Computed values

GdYb2Mg2 (#139) by DFT (PBE) → calculated density 6.08 g/cm^3, formation energy ΔE_cp relative to the most competing phases 15 meV/atom, cohesive energy (E_coh) 2.08 eV/atom, Fermi-level density of states 1.28 per eV per atom
KNi4BeAs2 (P4/mmm) by DFT (PBEsol) → calculated density 5.75 g/cm^3, Fermi-level density of states 0.59 per eV per atom
Co3ZnH (#221) by DFT (PBEsol) → calculated density 8.83 g/cm^3, Fermi-level density of states 1.35 per eV per atom
Si2O2NF (#4) by optB86b-vdW → calculated density 2.69 g/cm^3, formation energy ΔE_cp relative to the most competing phases 14 meV/atom
AgBi2FeS5 (P2/m) by r2SCAN meta-GGA → calculated density 5.59 g/cm^3, formation energy ΔE_cp relative to the most competing phases 51 meV/atom, cohesive energy (E_coh) 3.37 eV/atom
GdC3 (#71) by r2SCAN meta-GGA → calculated density 6.71 g/cm^3, cohesive energy (E_coh) 6.82 eV/atom, Fermi-level density of states 0.26 per eV per atom
ScTiSi (#129) by DFT (PBE) → calculated density 3.68 g/cm^3, cohesive energy (E_coh) 5.35 eV/atom, Fermi-level density of states 0.82 per eV per atom
TlCu(SeO4)(OH) (#11) by r2SCAN+rVV10 → calculated density 5.96 g/cm^3, formation energy ΔE_cp relative to the most competing phases -9 meV/atom, cohesive energy (E_coh) 3.76 eV/atom
Rb2PdF6 (#225) by r2SCAN meta-GGA → calculated density 4.17 g/cm^3, cohesive energy (E_coh) 3.55 eV/atom
SrAu2Si2 (I4/mmm) by r2SCAN meta-GGA → calculated density 9.00 g/cm^3, cohesive energy (E_coh) 4.12 eV/atom, Fermi-level density of states 0.30 per eV per atom
Sr2MgN2 (#139) by r2SCAN meta-GGA → calculated density 3.75 g/cm^3, cohesive energy (E_coh) 3.61 eV/atom, Fermi-level density of states 0.02 per eV per atom
NpNi4Zn (F-43m) by r2SCAN meta-GGA → calculated density 11.09 g/cm^3, formation energy ΔE_cp relative to the most competing phases -14 meV/atom, cohesive energy (E_coh) 4.35 eV/atom, Fermi-level density of states 0.46 per eV per atom